ωB97M-V/SMD//B3LYP-D4 predicts that the first transition state in the aqueous cleavage of the Zn-O bond of Zn(OH)(H2O)2-OGa(OH)2(H2O) (a cluster model of an oxide of In, Ga, Zn or Sn, such as IGZO or ITO) by HF with H3O⁺ (3 further explicit waters, etchant at 1 mol/L, its parts already together, a path on which the metal first binds the new group; at this point: Zn-F forms) has a Zn-O WBO (bond to leaving group) of 0.14.